Simulation summary

Q: What does HSE03 give for FeOF [P41212] (remark: not the ground state)?
A: The largest single-site spin moment (m_max) is 4.143 μ_B.
In the lab, FeOF (P42/mnm) shows an ordered moment of 4.8 μB (for Fe, 4.2 K).

Q: What does DD-RSH-CAM give for LiMgFeO3 [Imm2, no. 44] (uniaxially strained by +1.5% along [001])?
A: The largest single-site spin moment (m_max) is 4.370 μ_B.

Task: estimate the HISS result for Tl2MnSiS4 [I-42m] (on the lattice of Tl2MnSiSe4).
Answer: largest single-site spin moment (m_max) 4.601 μ_B

Task: estimate the PBEsol result for RbReF6 [Fm-3m].
Answer: largest single-site spin moment (m_max) 1.588 μ_B